Simulation summary

LAK on r2SCAN geometries run on amorphous InGaZnO4 of low density (4.75 g/cm³), O atom (bonded to 2 In and 1 Ga; 3.18 Å from the defect) at interstitial H (charge +1; as a hydroxyl; nearest metals In at 2.6 Å, In at 2.6 Å, In at 3.0 Å, Ga at 3.0 Å and Zn at 3.3 Å) (remark: such values missed their lab check; a learned potential made the glass; the sign means little, as η is near 1) finished: C_Q(¹⁷O) = -5.13 MHz